formula & symmetry & system & functional & result \\
\hline
SnSi$_2$Te$_6$ & C2/c, monoclinic & temperature: 600, bands: hse06, carriers: holes, doping: 19 & AMSET without the carriers' screening of phonons (r2SCAN's bands fitted to HSE06's, without spin-orbit coupling) & μ$_p$ at 600 K from AMSET 14 cm²/Vs; AMSET-calculated p-type mobility at 600 K along the axis with the second-highest mobility 13 cm²/Vs; polar optical phonon (POP) fraction of intrinsic hole scattering at 600 K 91 %; hole POP scattering rate at 600 K (undoped crystal) 117.4 per ps; μ$_p$ from AMSET at 600 K and 10¹⁹ holes/cm³ 11 cm²/Vs; hole conductivity σ$_p$ from AMSET (10¹⁹ holes/cm³, 600 K) 18 S/cm \\
chalcopyrite copper gallium disulfide & - & - & AMSET without the carriers' screening of phonons (r2SCAN's bands fitted to HSE06's, with spin-orbit coupling) & μ$_p$ at 600 K from AMSET 16 cm²/Vs; p-type PF_max (AMSET, 600 K) 23.0 μW/(cm K²); Seebeck coefficient calculated with AMSET at 600 K and a hole concentration of 10¹⁹ cm⁻³ 463 uV/K; maximum p-type thermoelectric figure of merit at 600 K (assumed κ$_L$) 0.71; AMSET-calculated p-type mobility at 600 K along the axis with the second-highest mobility 15 cm²/Vs; hole POP scattering rate at 600 K (undoped crystal) 102.9 per ps \\
MgHfN$_2$ (magnesium hafnium nitride) & I4$_1$/amd, tetragonal & - & AMSET without the carriers' screening of phonons (r2SCAN's bands fitted to HSE06's, with spin-orbit coupling) & μ$_p$ at 600 K from AMSET 23 cm²/Vs; p-type PF_max (AMSET, 600 K) 7.5 μW/(cm K²); Seebeck coefficient calculated with AMSET at 600 K and a hole concentration of 10¹⁹ cm⁻³ 329 uV/K; maximum p-type thermoelectric figure of merit at 600 K (assumed κ$_L$) 0.32; AMSET-calculated p-type mobility at 600 K along the axis with the second-highest mobility 24 cm²/Vs; hole POP scattering rate at 600 K (undoped crystal) 113.4 per ps \\
Ag$_2$GeSe$_2$S & Cmc2$_1$, orthorhombic & - & AMSET without the carriers' screening of phonons (r2SCAN's bands fitted to HSE06's, with spin-orbit coupling) & μ$_p$ at 600 K from AMSET 9 cm²/Vs; p-type PF_max (AMSET, 600 K) 6.5 μW/(cm K²); Seebeck coefficient calculated with AMSET at 600 K and a hole concentration of 10¹⁹ cm⁻³ 411 uV/K; maximum p-type thermoelectric figure of merit at 600 K (assumed κ$_L$) 0.32; AMSET-calculated p-type mobility at 600 K along the axis with the second-highest mobility 7 cm²/Vs; hole POP scattering rate at 600 K (undoped crystal) 153.5 per ps \\
MgCN2 & R-3m & - & AMSET without the carriers' screening of phonons (r2SCAN's bands fitted to HSE06's, with spin-orbit coupling) & μ$_p$ at 600 K from AMSET 2 cm²/Vs; p-type PF_max (AMSET, 600 K) 4.6 μW/(cm K²); Seebeck coefficient calculated with AMSET at 600 K and a hole concentration of 10¹⁹ cm⁻³ 498 uV/K; maximum p-type thermoelectric figure of merit at 600 K (assumed κ$_L$) 0.22; AMSET-calculated p-type mobility at 600 K along the axis with the second-highest mobility 2 cm²/Vs; hole POP scattering rate at 600 K (undoped crystal) 518.1 per ps \\
Zn2SiSe4 & I-42m & temperature: 600, carriers: holes, doping: 19 & AMSET, without screening, in r2SCAN with spin-orbit coupling & μ$_p$ at 600 K from AMSET 4 cm²/Vs; Seebeck coefficient calculated with AMSET at 600 K and a hole concentration of 10¹⁹ cm⁻³ 563 uV/K; p-type PF_max (AMSET, 600 K) 14.0 μW/(cm K²) \\
RaNb$_8$O$_{14}$ (radium niobium oxide) & Pbam, orthorhombic & - & AMSET without the carriers' screening of phonons (r2SCAN's bands fitted to HSE06's, with spin-orbit coupling) & μ$_p$ at 600 K from AMSET 1 cm²/Vs; p-type PF_max (AMSET, 600 K) 3.1 μW/(cm K²); Seebeck coefficient calculated with AMSET at 600 K and a hole concentration of 10¹⁹ cm⁻³ 562 uV/K; maximum p-type thermoelectric figure of merit at 600 K (assumed κ$_L$) 0.18; AMSET-calculated p-type mobility at 600 K along the axis with the second-highest mobility 1 cm²/Vs; hole POP scattering rate at 600 K (undoped crystal) 199.8 per ps \\
Hf$_2$N$_2$S & Immm, orthorhombic & - & AMSET without the carriers' screening of phonons (r2SCAN's bands fitted to HSE06's, with spin-orbit coupling) & μ$_p$ at 600 K from AMSET 20 cm²/Vs; p-type PF_max (AMSET, 600 K) 5.7 μW/(cm K²); Seebeck coefficient calculated with AMSET at 600 K and a hole concentration of 10¹⁹ cm⁻³ 329 uV/K; maximum p-type thermoelectric figure of merit at 600 K (assumed κ$_L$) 0.27; AMSET-calculated p-type mobility at 600 K along the axis with the second-highest mobility 28 cm²/Vs; hole POP scattering rate at 600 K (undoped crystal) 152.5 per ps \\
chalcopyrite cadmium tin phosphide & - & - & AMSET without the carriers' screening of phonons (r2SCAN's bands fitted to HSE06's, with spin-orbit coupling) & μ$_p$ at 600 K from AMSET 62 cm²/Vs; p-type PF_max (AMSET, 600 K) 40.8 μW/(cm K²); Seebeck coefficient calculated with AMSET at 600 K and a hole concentration of 10¹⁹ cm⁻³ 399 uV/K; maximum p-type thermoelectric figure of merit at 600 K (assumed κ$_L$) 0.99; AMSET-calculated p-type mobility at 600 K along the axis with the second-highest mobility 59 cm²/Vs; hole POP scattering rate at 600 K (undoped crystal) 50.3 per ps \\
Na$_2$GeSe$_3$ & P2$_1$/c, monoclinic & - & AMSET without the carriers' screening of phonons (r2SCAN's bands fitted to HSE06's, with spin-orbit coupling) & μ$_p$ at 600 K from AMSET 3 cm²/Vs; p-type PF_max (AMSET, 600 K) 1.2 μW/(cm K²); Seebeck coefficient calculated with AMSET at 600 K and a hole concentration of 10¹⁹ cm⁻³ 360 uV/K; maximum p-type thermoelectric figure of merit at 600 K (assumed κ$_L$) 0.07; AMSET-calculated p-type mobility at 600 K along the axis with the second-highest mobility 2 cm²/Vs; hole POP scattering rate at 600 K (undoped crystal) 519.3 per ps \\
ordered CdTe$_{0.25}$Se$_{0.75}$ & P$\bar{4}$3m, cubic & - & AMSET without the carriers' screening of phonons (r2SCAN's bands fitted to HSE06's, with spin-orbit coupling) & μ$_p$ at 600 K from AMSET 14 cm²/Vs; p-type PF_max (AMSET, 600 K) 9.0 μW/(cm K²); Seebeck coefficient calculated with AMSET at 600 K and a hole concentration of 10¹⁹ cm⁻³ 399 uV/K; maximum p-type thermoelectric figure of merit at 600 K (assumed κ$_L$) 0.40; AMSET-calculated p-type mobility at 600 K along the axis with the second-highest mobility 14 cm²/Vs; hole POP scattering rate at 600 K (undoped crystal) 161.6 per ps \\
Ba2Zn2Sb2O & P63/mmc & temperature: 600, bands: hse06, carriers: holes, doping: 19 & AMSET without the carriers' screening of phonons (r2SCAN's bands fitted to HSE06's, without spin-orbit coupling) & μ$_p$ at 600 K from AMSET 41 cm²/Vs; AMSET-calculated p-type mobility at 600 K along the axis with the second-highest mobility 55 cm²/Vs; polar optical phonon (POP) fraction of intrinsic hole scattering at 600 K 98 %; hole POP scattering rate at 600 K (undoped crystal) 110.9 per ps; μ$_p$ from AMSET at 600 K and 10¹⁹ holes/cm³ 37 cm²/Vs; hole conductivity σ$_p$ from AMSET (10¹⁹ holes/cm³, 600 K) 59 S/cm \\